DD-r²SCANH with spin-orbit coupling run on Ba2LuBiO6 in R-3 finished: Eg^dir − Eg (DD-r2SCANH) = 0.22 eV
DD-r²SCANH with spin-orbit coupling run on HgZnSe2 in I-42d finished: Eg^dir − Eg (DD-r2SCANH) = 0.00 eV